Simulation summary

AgBa2NNi (space group P4/mmm) / r²SCAN / interband ε_2 at 0.5 eV: 30 / interband ε_2 at 0.75 eV: 19 / interband ε_2 at 1 eV: 16 / interband ε_2 at 1.25 eV: 15 / interband ε_2 at 1.5 eV: 7.7 / interband ε_2 at 2 eV: 9.0
Mg5NiY (space group Cmcm) / r²SCAN / shortest Mg–Ni distance: 2.67 Å / shortest Y–Ni distance: 2.92 Å / Mg–Mg nearest-neighbor distance: 3.00 Å
FeMgO6Pb2 (space group R3) / HSE06 / largest unsigned sphere-projected magnetic moment among iron sites: 3.98 Bohr magnetons / largest unsigned sphere-projected magnetic moment among lead sites: 0.13 Bohr magnetons / largest unsigned sphere-projected magnetic moment among oxygen sites: 0.12 Bohr magnetons
Sr2YMoO6 (space group C2/m) / HSE06 / calculated smallest direct band-gap energy E_g,dir: 1.53 eV
Sc3Zn4Ge4 (space group C2/m) / r²SCAN / ⟨q_Bader⟩(Sc): 1.51 e / ⟨q_Bader⟩(Zn): -0.09 e / ⟨q_Bader⟩(Ge): -1.04 e
YCo3Sn2 (space group P6/mmm) / r²SCAN / total magnetic moment per atom: 0.00 μB per atom
AgLa6Pt3 (space group P2_1/m) / r²SCAN / density of states at the Fermi level with spin-orbit coupling: 0.99 per eV per atom
Ir2Se4Zn (space group Fd-3m) / r²SCAN / distance to the convex hull: 25 meV/atom / energy of cohesion: 4.18 eV per atom / ρ: 8.79 g/cm3 / ΔE_f with SOC: -0.484 eV per atom
Rh3Sn2Sr (space group P6/mmm) / r²SCAN / E_form: -0.60 eV per atom
Fe2Ni8Rh (space group C2/m) / r²SCAN (remark: metallic, and in good metals electrons carry most of the heat) / Pugh's ratio B/G: 2.20 / longitudinal wave speed c_L: 6.09 km/s / v_t: 3.24 km/s / Debye velocity: 3.62 km/s / Debye temperature T_D: 483 K / minimal lattice thermal conductivity (k_min): 1.4 W/(m·K)
As2NiPtSc2 (space group Pm) / r²SCAN / number of 3d electrons per scandium atom in filled states: 1.9 / Sc 3d-band center vs. VBM (occupied states): -2.84 eV / number of 3d electrons per nickel atom in filled states: 8.9 / Ni 3d-band center vs. VBM (occupied states): -2.40 eV / number of 5d electrons per platinum atom in filled states: 8.9 / Pt 5d-band center vs. VBM (occupied states): -4.23 eV
I4MgPu (space group P2/m) / r2SCAN+rVV10 / total magnetic moment per atom: 1.00 μB per atom
Ag5Ga4In2 (space group C2/m) / r²SCAN / E_form: 0.06 eV per atom
Ag2CrF6 (space group P-1) / r2SCAN+U / elastic constant C45: -0.1 GPa / elastic constant C46: -1.2 GPa / elastic constant C56: -3.5 GPa
YNiAs2 (space group P4/nmm) / r²SCAN / lightness in the CIE L*a*b* color space: 76 / a* coordinate in CIELAB color space: 3 / b* (CIELAB color): 7 / colour coordinate C* (CIELAB): 8
HoMn2 (space group Fd-3m) / r²SCAN / ω_p: 1.29 eV / root-mean-square Fermi velocity: 1.54 ×10⁵ m/s / resistivity–mean free path product (ρλ): 48.7 ×10⁻¹⁶ Ω m²